First-principles data

AgCuTl2S4 [I-42m], +2.4% (001) biaxial strain | r2SCAN | calculated band-gap energy 0.00 eV
In3Sc2Au2Zn [P-4m2], with the lattice vectors of Mg3Sc2Au2Zn | HSE06 | calculated band-gap energy 0.00 eV
HfGe2N4 [I-42d] | DD-r2SCANH | calculated band-gap energy 4.13 eV
FrPtF6 [R-3m], +1% (0001) biaxial strain | r2SCAN-L | calculated band-gap energy 0.00 eV
InAl2NP2 [Imm2], at 4 GPa | MN15 | calculated band-gap energy 3.33 eV
ZnHg2O3 [Cc] | HSE06 | calculated band-gap energy 1.01 eV
Ag2CdSnSTe3 [Cm], ε_[010] = -2%, uniaxial | r2SCAN+rVV10 | calculated band-gap energy 0.25 eV
wurtzite GeC [P63mc] | LDA | calculated band-gap energy 2.28 eV
CaPdO3 [P63mc] | HSE06 | calculated band-gap energy 3.41 eV
La3YSb4 [Cmmm] | r2SCAN+rVV10 | calculated band-gap energy 0.00 eV
ScZnAlO4 [R3m], ε_[0001] = +1.2%, uniaxial | r2SCAN | calculated band-gap energy 3.74 eV
Ba2HfZrO6 [Fm-3m], -2% biaxial strain in the (001) plane | HSE06 | calculated band-gap energy 4.90 eV